Computed values

rev-vdW-DF2 predicts that Al(CH3CH(CH2)CH3)3 adsorbed on Al/Ni-terminated NiAl(110) precovered with 1.8 acac per nm² (1.64 nm² cell, acac: acetylacetonate) has a minimum adsorbate–surface Al–Ni distance of 2.45 Å, a shortest aluminum-aluminum bond from adsorbate to surface of 2.88 Å, a minimum adsorbate–surface C–Al distance of 2.13 Å, a length of the longest Al-C bond within the adsorbed species of 2.49 Å and a longest C–C bond in the adsorbed species of 1.55 Å.